ordered Ga₀.₅Al₁.₅O₃ [P-1, no. 2]
functional: r2SCAN
bulk modulus: 199 GPa

SrMn(SeO₃)₂ [P2₁/c, no. 14]
functional: r2SCAN+U
bulk modulus: 35 GPa

Na₃Sn₂ClF₆ [R-3c, no. 167]
functional: r2SCAN
bulk modulus: 23 GPa

Chevrel-phase YMo₆S₈
functional: r2SCAN
bulk modulus: 95 GPa

stillwellite-type PrGeBO₅ [P3₁, no. 144]
functional: r2SCAN
bulk modulus: 148 GPa

NaLiPo [P4/nmm, no. 129]
functional: r2SCAN+rVV10
bulk modulus: 23 GPa

LaAg₂Al₅ [Immm, no. 71]
functional: r2SCAN
bulk modulus: 87 GPa

Lu4Rh7Ge6 [Im-3m]
functional: r2SCAN
bulk modulus: 156 GPa

CaY₂GaN [P4/mmm, no. 123]
functional: r2SCAN
bulk modulus: 83 GPa

ZnMn2CrO6 [P1]
functional: r2SCAN+U
bulk modulus: 198 GPa

Sc₈O₃N₅ [R-3m, no. 166]
functional: r2SCAN
bulk modulus: 205 GPa

Zn₂PtO₄ [P4₃22, no. 95]
functional: r2SCAN
bulk modulus: 179 GPa

C₁₄H₁₄S₂ [P2₁, no. 4]
functional: r2SCAN+rVV10
bulk modulus: 10 GPa

Ca₄PdAg₃ [Pmm2, no. 25]
functional: r2SCAN
bulk modulus: 42 GPa

La2YAl2 [Immm]
functional: r2SCAN
bulk modulus: 49 GPa

CuMgMn₄O₈ [P1, no. 1]
functional: r2SCAN+U
bulk modulus: 157 GPa

La₃Ni₂Zn₂Si₄ [Immm, no. 71]
functional: r2SCAN
bulk modulus: 96 GPa

WRuB [C2/m]
functional: r2SCAN
bulk modulus: 337 GPa

BaIrSi [P4/nmm, no. 129]
functional: r2SCAN+rVV10
bulk modulus: 38 GPa

SrGa₂Al [Pnma, no. 62]
functional: r2SCAN
bulk modulus: 56 GPa

TaNb₄W₄ [I4/mmm, no. 139]
functional: r2SCAN
bulk modulus: 233 GPa

ScZrPt4Si2 [Amm2]
functional: r2SCAN
bulk modulus: 203 GPa

TlSn2(PO4)3 [R-3c]
functional: r2SCAN
bulk modulus: 131 GPa

ScZr₂Rh₉ [P4/mmm, no. 123]
functional: r2SCAN
bulk modulus: 221 GPa